First-principles data

Within r2SCAN meta-GGA, tetragonal N₄Pa₃Sc [P4/nmm, No. 129] is found to have a mass density of 11.48 g/cc, an energy relative to competing phases of 49 meV per atom, an atomization energy per atom of 7.12 eV atom⁻¹ and a D(E_F) of 0.56 per eV per atom. cubic Ni₆Tm₃Zn₂ [Im3̄m, No. 229] (without spin polarization) was studied in r2SCAN meta-GGA, where its mass density equals 9.85 g/cc and its D(E_F) equals 0.395 per eV per atom. Within r2SCAN meta-GGA, high-pressure orthorhombic O₂W is found to have a mass density of 11.00 g/cc, an energy relative to competing phases of -5 meV per atom and an atomization energy per atom of 6.65 eV atom⁻¹. Experimentally, O2W (monoclinic, P21/c) has a cohesive energy of 6.6854 eV per atom (0 K). Experimentally, O2W (δ, P21/c) has a density of 10.82 g/cm³ (theoretical (X-ray) density). Within r2SCAN meta-GGA, cubic Ga₆HZr₂ [Fm3̄m, No. 225] (without spin polarization) is found to have a mass density of 7.10 g/cc, an atomization energy per atom of 3.73 eV atom⁻¹ and a D(E_F) of 0.258 per eV per atom. tetragonal Ge₇Ir₂Ru [I4/mmm, No. 139] was studied in r2SCAN meta-GGA, where its mass density equals 10.06 g/cc, its energy relative to competing phases equals 15 meV per atom, its atomization energy per atom equals 5.00 eV atom⁻¹ and its D(E_F) equals 0.28 per eV per atom. Within r2SCAN+rVV10, RbSbO3 [Pn-3] (no spin) is found to have a mass density of 5.55 g/cc and an atomization energy per atom of 4.24 eV atom⁻¹. Within r2SCAN meta-GGA, orthorhombic AlCu₂Er₆ [Immm, No. 71] is found to have a mass density of 8.68 g/cc, an energy relative to competing phases of 9 meV per atom and a D(E_F) of 0.70 per eV per atom. Within r2SCAN meta-GGA, orthorhombic AgS₃ThTl [Cmcm, No. 63] is found to have a mass density of 6.76 g/cc, an energy relative to competing phases of -4 meV per atom and an atomization energy per atom of 4.61 eV atom⁻¹. orthorhombic BiCuTe₂ [Pnma, No. 62] was studied in r2SCAN+D4, where its mass density equals 7.34 g/cc and its energy relative to competing phases equals 47 meV per atom. cubic NbNi₆Si [Pm3̄m, No. 221] was studied in DFT (PBEsol), where its mass density equals 8.79 g/cc, its energy relative to competing phases equals 53 meV per atom and its D(E_F) equals 0.52 per eV per atom. Within r2SCAN meta-GGA, BaSrGe2 [Pmmn] is found to have a mass density of 4.98 g/cc, an energy relative to competing phases of 2 meV per atom, an atomization energy per atom of 3.62 eV atom⁻¹ and a D(E_F) of 0.25 per eV per atom. Li2Hg3Cd6SnTe4Se8 [P-4] was studied in r2SCAN+rVV10, where its mass density equals 5.96 g/cc, its energy relative to competing phases equals 43 meV per atom and its atomization energy per atom equals 2.59 eV atom⁻¹. Within DFT (PBEsol), L12 Pt3Sn [Pm-3m] is found to have a mass density of 18.18 g/cc, an energy relative to competing phases of -72 meV per atom and a D(E_F) of 0.32 per eV per atom. Na2ZrSnS4 [P2/c] was studied in r2SCAN+rVV10, where its mass density equals 3.66 g/cc, its energy relative to competing phases equals 28 meV per atom and its atomization energy per atom equals 4.40 eV atom⁻¹. Within r2SCAN meta-GGA, orthorhombic Al₃GeN₅Zn [C222₁, No. 20] is found to have a mass density of 4.46 g/cc, an energy relative to competing phases of 18 meV per atom and an atomization energy per atom of 5.10 eV atom⁻¹. Within r2SCAN meta-GGA, orthorhombic BaPd [Cmcm, No. 63] is found to have a mass density of 6.61 g/cc, an energy relative to competing phases of 9 meV per atom, an atomization energy per atom of 3.65 eV atom⁻¹ and a D(E_F) of 0.14 per eV per atom.